crystal & functional & nearest-neighbour distance to Au at the saddle point for the most facile hop [Å] & adatom height at the transition state of the easiest hop, relative to the clean surface's outermost atom [Å] & Bader charge at the saddle point for the most favorable hop [e] & magnitude of the adatom's Hirshfeld spin moment at the transition state of the lowest-barrier hop [Bohr magnetons] \\
\hline
isolated S adatom on Au(100) & r²SCAN+rVV10 & 2.31 & 1.74 & -0.34 & 0.00 \\